Computed values

When P solute at the Σ9 (114)[1-10] STGB in bcc Mo (taking the place of molybdenum atoms, 1.19 solute atoms per square nanometre) is calculated with r²SCAN, the minimum P-Mo distance is 2.48 Å, the Bader partial charge on the P solute is -1.21 e and the normal expansion relative to the clean grain boundary is -0.08 Å.